BiS3Sc in P21/m, monoclinic, 600 K; r2SCAN+rVV10; median heat-carrier speed in the most thermally conductive direction: 1.6 km/s; median τ_ph (heat carriers, highest-κ direction): 4.0 ps
MnSe4Zr in C2/m, monoclinic, 300 K; r2SCAN+rVV10; median heat-carrier speed in the most thermally conductive direction: 1.9 km/s; median τ_ph (heat carriers, highest-κ direction): 13 ps
K2PdS2 in Immm, orthorhombic, 300 K; DFT (r2SCAN); median heat-carrier speed in the most thermally conductive direction: 2.2 km/s; median τ_ph (heat carriers, highest-κ direction): 4.9 ps
USb2O6 in C2/m, at 600 K; r2SCAN+rVV10; median group velocity of heat-carrying phonons along the direction of lowest thermal conductivity: 1.4 km/s; median τ of heat-carrying phonons along the direction of lowest κ: 9.9 ps
S6Sc2TeTl2 in C2/m, monoclinic, 300 K; r2SCAN+rVV10; median heat-carrier speed in the most thermally conductive direction: 1.3 km/s; median τ_ph (heat carriers, highest-κ direction): 2.4 ps
CaCu2O3 in Pmmn, orthorhombic, 600 K; DFT (r2SCAN); median group velocity of heat-carrying phonons along the direction of lowest thermal conductivity: 1.6 km/s; median τ of heat-carrying phonons along the direction of lowest κ: 4.8 ps
Yb3P6O6N8 in P-3, at 600 K; DFT (r2SCAN); median heat-carrier speed in the most thermally conductive direction: 1.4 km/s; median τ_ph (heat carriers, highest-κ direction): 0.53 ps
AsGeS in Pnna, orthorhombic, 300 K; r2SCAN+rVV10; median group velocity of heat-carrying phonons along the direction of lowest thermal conductivity: 1.3 km/s; median τ of heat-carrying phonons along the direction of lowest κ: 65 ps
FeO4Sb in Cmmm, orthorhombic, 300 K; r2SCAN+U; median group velocity of heat-carrying phonons along the direction of lowest thermal conductivity: 2.7 km/s; median τ of heat-carrying phonons along the direction of lowest κ: 14 ps
BaNiO6Te in P312, trigonal, 300 K; r2SCAN+U; median group velocity of heat-carrying phonons along the direction of lowest thermal conductivity: 2.1 km/s; median τ of heat-carrying phonons along the direction of lowest κ: 17 ps
Br3Fe in R-3, rhombohedral, 600 K; r2SCAN+U+rVV10; median group velocity of heat-carrying phonons along the direction of lowest thermal conductivity: 1.3 km/s; median τ of heat-carrying phonons along the direction of lowest κ: 8.5 ps
BiCuSe2 in Pnma, orthorhombic, 300 K; r2SCAN+rVV10; median heat-carrier speed in the most thermally conductive direction: 1.1 km/s; median τ_ph (heat carriers, highest-κ direction): 26 ps